DFT results

compound & system & method & remark & result \\
\hline
otherwise H-terminated Si(001)-2×1 & band of the Si-Si stretch of SiH3 bonded to Si (mixed with the motion of the slab's own bonds; one mode per cell) at the reacting site after the step Si2H6(g) → SiH3* + SiH3* (at the two atoms of one dimer (bare Si and bare Ge)), slab model with a cell area of 2.4 nm² & r2SCAN+rVV10 & not checked against measurements; this method's intensities are noisy on Si and Ge, and weak ones by twofold or more; the product may have lower forms & absolute IR intensity A per cell (E-field perpendicular to the surface) 0.0 km/mol \\
amorphous SiO2 with 4.1 OH/nm² & band of the Si-O stretch of OH bonded to Si (mixed with the motion of the slab's own bonds; the higher in wavenumber of 2 such; one mode per cell) at the reacting site before the step O-H* + O-HfCl3* → (O)2HfCl2* + HCl (earlier: HfCl4 binds at O-H and loses Cl as HCl), slab model with a cell area of 1.5 nm² & r2SCAN+rVV10 & not checked against measurements; one small patch, and a learned potential made the glass & absolute IR intensity A per cell (E-field perpendicular to the surface) 6.3 km/mol \\
2×1-reconstructed (100) face of germanium with one hydrogen atom chemisorbed on every dimer atom & band of the antisymmetric C-H stretch of CH3 bonded to N (6 modes per cell) at the reacting site after the step Ge-H* + Hf(NEtMe)4 → Ge-Hf(NEtMe)3* + HNEtMe, slab model with a cell area of 1.3 nm² & PBEsol & not checked against measurements; the product may have lower forms; rough, from few k-points & per-cell infrared absorption intensity summed over x and y in the surface plane 450 km/mol \\
hydroxylated w-ZnO(0001) with a bridging OH density of 5.6 nm⁻² & band of the rock of CH3 bonded to Si (the highest in wavenumber of 3 such; 3 modes per cell) at the reacting site after the step O-H* + SiMe3(NMe2) → O-SiMe3* + HNMe2, slab model with a cell area of 1.1 nm² & rev-vdW-DF2 & not checked against measurements; the slab has an unscreened polarization field; the product may have lower forms & absolute IR intensity A per cell (E-field perpendicular to the surface) 3.6 km/mol \\
bare Ru(0001) & band of the antisymmetric N-C stretch of CH3 bonded to N (mixed with the rock of CH3 bonded to N; skeletal bend at Ru bonded to N and 9 Ru; one mode per cell) at the reacting site before the step NMe2* + H* → HNMe2 (earlier: HNMe2 dissociates at a bond to H), 1.0 nm² cell & PBEsol & not checked against measurements & absolute IR intensity A per cell (E-field perpendicular to the surface) 0.0 km/mol \\
β-Si3N4(0001) with 6.0 NH2 and 6.0 NH per nm² & band of the scissor of NH2 bonded to Si (one mode per cell) at the reacting site after the step N-MoCl4* + NH3 → N-MoCl3(NH2)* + HCl (earlier: MoCl5 binds at N-H and loses Cl as HCl; one surface proton had also moved), 1.5 nm² cell & r2SCAN+rVV10 & not checked against measurements; the product may have lower forms & absolute IR intensity A per cell (E-field perpendicular to the surface) 23 km/mol \\
(0001) surface of AlN with three quarters of the outermost aluminum atoms bonded to NH2 and the remainder to NH3 & band of the N-H stretch of hydrogen-bonded NH3 bonded to Al (the higher in wavenumber of 2 such; 3 modes per cell), slab model with a cell area of 1.0 nm² & rev-vdW-DF2 & not checked against measurements; the slab has an unscreened polarization field & absolute IR intensity A per cell (E-field perpendicular to the surface) 0.5 km/mol \\
(0001)-oriented α-Al2O3 with a hydroxylated surface (15.3 bridging OH sites/nm²) & band of the bend of CH bonded to two C (mixed with the C-C stretch of CH bonded to two C; bend of OH bonded to two Al and Hf; the 2nd highest in wavenumber of 7 such; one mode per cell) at the reacting site after the step O-H* + Hf(MeCp)2Me(OMe) → O-Hf(MeCp)2(OMe)* + CH4, slab model with a cell area of 1.4 nm² & r2SCAN+rVV10 & not checked against measurements; the product may have lower forms & absolute IR intensity A per cell (E-field perpendicular to the surface) 10 km/mol \\